DFT results

- clean InP(001)-2×4 with mixed dimers, reaction InCl(g) → InCl* (adsorption of a growth species), slab area 2.77 nm² per cell: r2SCAN+rVV10 shortest bond from the adsorbed In to the surface's P 2.94 Å, shortest bond from the adsorbed Cl to the surface's In 2.60 Å